Calculated properties

Task: estimate the transition-state theory on rev-vdW-DF2//r2SCAN+rVV10 result for the reaction SiMe3(NMe2) → SiMe3* + NMe2* (opening one of the surface's Si-O bonds; SiMe3(NMe2) = (dimethylamino)trimethylsilane) on F-terminated amorphous SiO2 (4.1 F nm⁻²) (supercell area 1.45 nm², p_gas = 10 Pa) (remark: this method missed its lab check on sticking probabilities; an unconfirmed saddle; one patch of a glass that a learned potential made; the slab has a lower form; with estimated vibrations).
Answer: Arrhenius activation energy at 250 °C, relative to the adsorbed state 1.06 eV, log10 of the forward rate constant from the adsorbed state (s⁻¹) at 250 °C 0.2, log10 of the rate constant of the reverse reaction in s⁻¹ at 250 °C -3.6 and log10 of the reaction probability per surface collision at 250 °C -13.2

Task: estimate the transition-state theory on r2SCAN+rVV10 result for the reaction [C2H5O]* + HfI4 → I* + [C2H5O]HfI3 at a full inhibitor layer of ethanol (bound by EtOH + OH* → C2H5O* + H2O; 5.9 per nm²) on amorphous HfO2 with 6.7 OH per nm² (1.19 nm² cell, gas at 10 Pa) (remark: not checked against measurements; from a constrained structure, not a true saddle; one patch of a glass that a learned potential made; the products lie above the transition state; with estimated vibrations).
Answer: Arrhenius activation energy at 250 °C, relative to the adsorbed state 0.26 eV, log10(A / s⁻¹) for the reaction from the adsorbed state at 250 °C 12.0, log10 of the forward rate constant from the adsorbed state (s⁻¹) at 250 °C 9.5 and log10 of the reaction probability per surface collision at 250 °C -2.7

Q: What does transition-state theory on optB88-vdW//r2SCAN+rVV10 give for the reaction Ru(CO)3(tmm·H)* + H2 → Ru(CO)2(tmm·H)(H2)* + CO on β-Si3N4(0001) with 6.0 OH and 6.0 NH per nm², carrying the product of O-H* + Ru(tmm)(CO)3 → O-Ru(CO)3(tmm·H)* (1.50 nm² cell, gas at 10 Pa) (remark: not checked against measurements; a lower path may exist; the ligand could probably leave far faster unaided; the slab has a lower form)?
A: The Arrhenius activation energy at 250 °C, relative to the adsorbed state is 1.09 eV, the log10 of the forward rate constant from the adsorbed state (s⁻¹) at 250 °C is 3.0, the log10 of the rate constant of the reverse reaction in s⁻¹ at 250 °C is 11.7 and the log10 of the reaction probability per surface collision at 250 °C is -9.6.

Q: What does transition-state theory on r2SCAN+rVV10 give for the reaction Ru(EtCp)2 → Ru(EtCp)* + EtCp* (Ru(EtCp)2 = bis(ethylcyclopentadienyl)ruthenium) at a full inhibitor layer of benzotriazole (bound by benzotriazole → C6H4N3* + ½ H2; 4.7 per nm²) on pristine Cu(111) (supercell area 1.48 nm², p_gas = 10 Pa) (remark: not checked against measurements; a surface atom is drawn up, over an unknown barrier; from a constrained structure, not a true saddle; with estimated vibrations)?
A: The Arrhenius activation energy at 250 °C, relative to the adsorbed state is 4.45 eV, the log10(A / s⁻¹) for the reaction from the adsorbed state at 250 °C is 13.9, the log10 of the forward rate constant from the adsorbed state (s⁻¹) at 250 °C is -29.0 and the log10 of the reaction probability per surface collision at 250 °C is -42.4.

Task: estimate the transition-state theory on r2SCAN+rVV10 result for the reaction MoOCl4 → MoOCl3* + Cl* at a full inhibitor layer of acetic acid (bound by AcOH → C2H3O2* + ½ H2; 7.4 per nm²), less one molecule per cell, on pristine W(110) (supercell area 1.48 nm², p_gas = 10 Pa) (remark: not checked against measurements; each molecule is taken to wait as the bound ion; the adsorbed precursor is ionized, so this holds only at about one per cell; the inhibitors move aside, over an unknown barrier; the top may be a constrained point on the way into the layer; with estimated vibrations).
Answer: Arrhenius activation energy at 400 °C, relative to the adsorbed state 1.49 eV, log10(A / s⁻¹) for the reaction from the adsorbed state at 400 °C 11.8, log10 of the forward rate constant from the adsorbed state (s⁻¹) at 400 °C 0.7 and log10 of the gross forward rate per site in s⁻¹ at 400 °C, not corrected for the reverse reaction 0.7

Q: What does transition-state theory on rev-vdW-DF2//r2SCAN+rVV10 give for the reaction Mo(MeCp)(CO)2(NO) → O* + C8H7MoNO2* (Mo(MeCp)(CO)2(NO) = dicarbonyl(methylcyclopentadienyl)(nitrosyl)molybdenum) on bare C54 TiSi2(001) surface (supercell area 1.57 nm², p_gas = 10 Pa) (remark: this method missed its lab check on sticking probabilities; other bonds change too; the adsorbed molecule has a nearly broken bond; the slab has a lower form)?
A: The Arrhenius activation energy at 250 °C, relative to the adsorbed state is 0.11 eV and the log10 of the forward rate constant from the adsorbed state (s⁻¹) at 250 °C is 11.8.

Q: What does transition-state theory on optB88-vdW//r2SCAN+rVV10 give for the reaction Ru(tmm)(CO)3 → C7H5O3Ru* + H* (by C-H scission; Ru(tmm)(CO)3 = tricarbonyl(trimethylenemethane)ruthenium) at a full inhibitor layer of ethanethiol (bound by EtSH → C2H5S* + ½ H2; 6.3 per nm²) on pristine Ru(0001) (supercell area 1.57 nm², p_gas = 10 Pa) (remark: not checked against measurements; a higher saddle may lie on the way; the inhibitors move aside, over an unknown barrier; with estimated vibrations)?
A: The Arrhenius activation energy at 250 °C, relative to the adsorbed state is 2.94 eV, the log10 of the forward rate constant from the adsorbed state (s⁻¹) at 250 °C is -15.9, the log10 of the rate constant of the reverse reaction in s⁻¹ at 250 °C is 6.2 and the log10 of the reaction probability per surface collision at 250 °C is -30.2.

Q: What does transition-state theory on rev-vdW-DF2//r2SCAN+rVV10 give for the reaction [CHO2]* + Ru(tmm)(CO)3 → [CHO2]Ru(tmm)(CO)2* + CO (Ru(tmm)(CO)3 = tricarbonyl(trimethylenemethane)ruthenium) at a full inhibitor layer of HCOOH (bound by HCOOH → CHO2* + ½ H2; 5.6 per nm²) on clean TiN(100) (supercell area 1.78 nm², p_gas = 10 Pa) (remark: not checked against measurements; from a constrained structure, not a true saddle; with estimated vibrations)?
A: The Arrhenius activation energy at 250 °C, relative to the adsorbed state is 2.38 eV, the log10 of the forward rate constant from the adsorbed state (s⁻¹) at 250 °C is -9.8, the log10 of the rate constant of the reverse reaction in s⁻¹ at 250 °C is 8.5 and the log10 of the reaction probability per surface collision at 250 °C is -24.0.

Task: estimate the transition-state theory on r2SCAN+rVV10 result for the reaction [C2F3O2]* + Mo(CO)6 → [C2F3O2]Mo(CO)5* + CO at a full inhibitor layer of CF3COOH (bound by CF3COOH + OH* → C2O2F3* + H2O; 3.6 per nm²) on a-Al2O3 slab with 7.2 surface OH per nm² (supercell area 1.11 nm², p_gas = 10 Pa) (remark: not checked against measurements; an unconfirmed saddle; one patch of a glass that a learned potential made; the slab has a lower form; with estimated vibrations).
Answer: Arrhenius activation energy at 250 °C, relative to the adsorbed state 1.56 eV, log10(A / s⁻¹) for the reaction from the adsorbed state at 250 °C 12.8, log10 of the forward rate constant from the adsorbed state (s⁻¹) at 250 °C -2.2, log10 of the rate constant of the reverse reaction in s⁻¹ at 250 °C 8.4 and log10 of the reaction probability per surface collision at 250 °C -13.6

Q: What does transition-state theory on optB88-vdW//r2SCAN+rVV10 give for the reaction pyridine → C5H4N* + H* (by C-H scission) on pristine Mo(110) (supercell area 1.12 nm², p_gas = 10 Pa) (remark: r2SCAN+rVV10 missed its lab check on sticking probabilities)?
A: The Arrhenius activation energy at 250 °C, relative to the adsorbed state is 0.66 eV, the log10 of the forward rate constant from the adsorbed state (s⁻¹) at 250 °C is 7.0, the log10 of the rate constant of the reverse reaction in s⁻¹ at 250 °C is 5.2 and the log10 of the reaction probability per surface collision at 250 °C is 0.0.

Q: What does transition-state theory on optB88-vdW//r2SCAN+rVV10 give for the reaction O-H* + MoO2Cl2 → O-MoO2Cl* + HCl at a full inhibitor layer of (dimethylamino)trimethylsilane (bound by SiMe3(NMe2) + H* → SiC3H9* + C2H7N; 2.7 per nm²) on amorphous MoO3 with 4.1 × 10¹⁴ OH/cm² (model of Mo native oxide) (supercell area 1.46 nm², p_gas = 10 Pa) (remark: not checked against measurements; a surface atom is drawn up, over an unknown barrier; from a constrained structure, not a true saddle; one patch of a glass that a learned potential made; the products lie above the transition state; with estimated vibrations)?
A: The Arrhenius activation energy at 400 °C, relative to the adsorbed state is 0.32 eV, the log10 of the forward rate constant from the adsorbed state (s⁻¹) at 400 °C is 10.9 and the log10 of the reaction probability per surface collision at 400 °C is -3.8.

Task: estimate the transition-state theory on r2SCAN+rVV10 result for the reaction C4H12NOSi* + H2O → C4H13NOSi + OH* at a full inhibitor layer of bis(dimethylamino)dimethylsilane (bound by SiMe2(NMe2)2 + H* → SiC4H12N* + C2H7N; 2.0 per nm²) on a-TiO2 slab with 4.1 surface OH per nm² (supercell area 1.46 nm², p_gas = 10 Pa) (remark: this method missed its lab check on layers' densities and losses; a higher saddle may lie on the way; one patch of a glass that a learned potential made).
Answer: Arrhenius activation energy at 250 °C, relative to the adsorbed state 1.03 eV, log10(A / s⁻¹) for the reaction from the adsorbed state at 250 °C 12.3, log10 of the forward rate constant from the adsorbed state (s⁻¹) at 250 °C 2.3, log10 of the rate constant of the reverse reaction in s⁻¹ at 250 °C 4.5 and log10 of the reaction probability per surface collision at 250 °C -7.7

Q: What does transition-state theory on rev-vdW-DF2//r2SCAN+rVV10 give for the reaction O-H* + Ru(EtCp)2 → O-Ru(EtCp)* + EtCpH (Ru(EtCp)2 = bis(ethylcyclopentadienyl)ruthenium) at a full inhibitor layer of butanethiol (bound by BuSH + OH* → C4H9S* + H2O; 3.1 per nm²) on a-Ta2O5 slab with 4.7 surface OH per nm² (supercell area 1.27 nm², p_gas = 10 Pa) (remark: not checked against measurements; from a constrained structure, not a true saddle; one patch of a glass that a learned potential made; the slab has a lower form; with estimated vibrations)?
A: The Arrhenius activation energy at 250 °C, relative to the adsorbed state is 1.39 eV, the log10 of the forward rate constant from the adsorbed state (s⁻¹) at 250 °C is -1.3 and the log10 of the reaction probability per surface collision at 250 °C is -14.4.